Calculated properties

free-standing (110)-oriented film of polar orthorhombic HfO₂ (Pmn21, 5 cation layers thick), hkl for a 3.4 × 5.1 × 3.8 Å cell, ε_biax = -1.5%, bare by r2SCAN+rVV10 (remark: this method missed its lab check) → deviation of the cation interplanar spacing d_1,2 from its bulk value (planes indexed from the surface, averaged over the two film surfaces) -1.3 %, deviation of the cation interplanar spacing d_2,3 from its bulk value (planes indexed from the surface, averaged over the two film surfaces) 0.0 %
unsupported 6-cation-layer (001) slab cleaved from ferroelectric o-Hf₀.₅Zr₀.₅O₂ (Pca21), polar axis ∥ c, alternating Hf/Zr planes, 2 HCl added per face per 26 Å², +/− faces from as-cut P by r2SCAN+rVV10 (remark: not checked against measurements; the film left that phase as it relaxed, and what it became depends on the search) → cation interlayer relaxation Δd_1,2 vs. bulk (counted from the P+ surface) -8.3 %, cation interlayer relaxation Δd_2,3 vs. bulk (counted from the P+ surface) 6.9 %, cation interlayer relaxation Δd_3,4 vs. bulk (counted from the P+ surface) -7.4 %, cation interlayer relaxation Δd_4,5 vs. bulk (counted from the P+ surface) 6.9 %, cation interlayer relaxation Δd_5,6 vs. bulk (counted from the P+ surface) -8.3 %
unsupported 8-cation-layer (011) slab cleaved from ferroelectric o-ZrO₂ (Pca21), c as the polar axis, unpassivated, surface polarity assigned as cleaved by r2SCAN+rVV10 (remark: this method missed its lab check; the film left that phase as it relaxed, and what it became depends on the search) → cation interlayer relaxation Δd_1,2 vs. bulk (counted from the P+ surface) -37.0 %, cation interlayer relaxation Δd_2,3 vs. bulk (counted from the P+ surface) 40.2 %, cation interlayer relaxation Δd_3,4 vs. bulk (counted from the P+ surface) -28.9 %, cation interlayer relaxation Δd_4,5 vs. bulk (counted from the P+ surface) 34.7 %, cation interlayer relaxation Δd_5,6 vs. bulk (counted from the P+ surface) -28.7 %, cation interlayer relaxation Δd_6,7 vs. bulk (counted from the P+ surface) 39.9 %
freestanding (112̄0)-oriented film of wurtzite ZnO (P63mc, 10 cation layers thick), adsorbate density 1 HCl/29 Å² on each face by r2SCAN+rVV10 (remark: not checked against measurements) → deviation of the cation interplanar spacing d_1,2 from its bulk value (planes indexed from the surface, averaged over the two film surfaces) -2.1 %, deviation of the cation interplanar spacing d_2,3 from its bulk value (planes indexed from the surface, averaged over the two film surfaces) 0.1 %, deviation of the cation interplanar spacing d_3,4 from its bulk value (planes indexed from the surface, averaged over the two film surfaces) 0.1 %, deviation of the cation interplanar spacing d_4,5 from its bulk value (planes indexed from the surface, averaged over the two film surfaces) -0.1 %, deviation of the cation interplanar spacing d_5,6 from its bulk value (planes indexed from the surface, averaged over the two film surfaces) 0.2 %
a free-standing (110) film of 10 cation layers cut from rock salt (Fm-3m) MgO, 2×2 cell, with 1 × (O replaced by 2 Cl) on each face per 50 Å² cell by r2SCAN+rVV10 (remark: not checked against measurements) → deviation of the cation interplanar spacing d_1,2 from its bulk value (planes indexed from the surface, averaged over the two film surfaces) 18.3 %, deviation of the cation interplanar spacing d_2,3 from its bulk value (planes indexed from the surface, averaged over the two film surfaces) -0.8 %, deviation of the cation interplanar spacing d_3,4 from its bulk value (planes indexed from the surface, averaged over the two film surfaces) 1.0 %, deviation of the cation interplanar spacing d_4,5 from its bulk value (planes indexed from the surface, averaged over the two film surfaces) -0.3 %, deviation of the cation interplanar spacing d_5,6 from its bulk value (planes indexed from the surface, averaged over the two film surfaces) 0.3 %
a free-standing (10-10) film of 8 cation layers cut from wurtzite (P63mc) AlN, bare by r2SCAN+rVV10 (remark: this method missed its lab check) → deviation of the cation interplanar spacing d_1,2 from its bulk value (planes indexed from the surface, averaged over the two film surfaces) -2.7 %, deviation of the cation interplanar spacing d_2,3 from its bulk value (planes indexed from the surface, averaged over the two film surfaces) -0.4 %, deviation of the cation interplanar spacing d_3,4 from its bulk value (planes indexed from the surface, averaged over the two film surfaces) -0.1 %, deviation of the cation interplanar spacing d_4,5 from its bulk value (planes indexed from the surface, averaged over the two film surfaces) 0.0 %
unsupported 6-cation-layer slab model of the rutile (P42/mnm) TiO₂ (100) surface, 2×2 surface unit cell, area 54 Å², H₂O adsorbed on both sides, 3 on each by r2SCAN+rVV10 (remark: not checked against measurements) → deviation of the cation interplanar spacing d_1,2 from its bulk value (planes indexed from the surface, averaged over the two film surfaces) -1.4 %, deviation of the cation interplanar spacing d_2,3 from its bulk value (planes indexed from the surface, averaged over the two film surfaces) 1.7 %, deviation of the cation interplanar spacing d_3,4 from its bulk value (planes indexed from the surface, averaged over the two film surfaces) -0.8 %
freestanding (0001)-oriented α-Al₂O₃ (corundum structure, R3̄c) film 8 cation layers thick, indexed in a 4.8 × 4.8 × 13.0 Å basis, double-sided NH₃ adsorption, 1 per side per 20 Å² cell by r2SCAN+rVV10 (remark: not checked against measurements) → deviation of the cation interplanar spacing d_1,2 from its bulk value (planes indexed from the surface, averaged over the two film surfaces) -16.1 %, deviation of the cation interplanar spacing d_2,3 from its bulk value (planes indexed from the surface, averaged over the two film surfaces) 3.3 %, deviation of the cation interplanar spacing d_3,4 from its bulk value (planes indexed from the surface, averaged over the two film surfaces) 0.2 %, deviation of the cation interplanar spacing d_4,5 from its bulk value (planes indexed from the surface, averaged over the two film surfaces) -0.3 %